Computed values

formula, symmetry, method, remark, result, observed
PbP₂O₆, P-31m, HSEsol, -, calculated Eg (direct) 5.03 eV; calculated E_gap with SO coupling 4.18 eV; theoretical density 6.21 g/cc; decomposition energy ΔEd (compound minus competing phases) 167 meV per atom, PbP2O6 (amorphous): density = 5 g/cm³ (melt-quenched glass)
double perovskite LiLa₂RuO₆, -, DFT (PBEsol), -, calculated Eg (direct) 0.50 eV, -
NaBeAs, P-6m2, HSE06 hybrid DFT, -, calculated Eg (direct) 1.97 eV, -
CsTl₂F₃, Cmcm, HSEsol, -, calculated Eg (direct) 4.34 eV; theoretical density 6.35 g/cc; decomposition energy ΔEd (compound minus competing phases) 72 meV per atom, -
CaGeO₃, C2/c, r2SCAN meta-GGA, -, calculated Eg (direct) 3.94 eV, -
SO₂, Aea2, HSE06 hybrid DFT, -, calculated Eg (direct) 4.87 eV, -
Cs₂NaVO₄, P2₁/m, r2SCAN+rVV10, -, calculated Eg (direct) 4.46 eV, -
Li₂Cu₂F₇, Cc, r2SCAN meta-GGA, -, calculated Eg (direct) 0.09 eV, -
LiAl₃P₂Se₂, P-4m2, HSE06 hybrid DFT, -, calculated Eg (direct) 2.69 eV, -
Rb₃TmS₃, C2/m, HSE06 hybrid DFT, 4f levels left out, calculated Eg (direct) 3.50 eV, -
KCuI₃, C2/m, HSE06 hybrid DFT, -, calculated Eg (direct) 0.73 eV, -
Rb₂LiInF₆, Fm-3m, HSE06 hybrid DFT, -, calculated Eg (direct) 7.85 eV, -
PtIBr, P2₁/c, HSE06 hybrid DFT, -, calculated Eg (direct) 2.32 eV; calculated E_gap with SO coupling 2.19 eV, -
MgMnF₆, R-3, r2SCAN+U, -, calculated Eg (direct) 3.56 eV, -
Na₂NiO₂, Cmc2₁, r2SCAN+rVV10, -, calculated Eg (direct) 1.85 eV, -
Y2Mg6S9, P-31m, HSE06 hybrid DFT, -, calculated Eg (direct) 3.48 eV; theoretical density 3.02 g/cc; decomposition energy ΔEd (compound minus competing phases) 24 meV per atom, -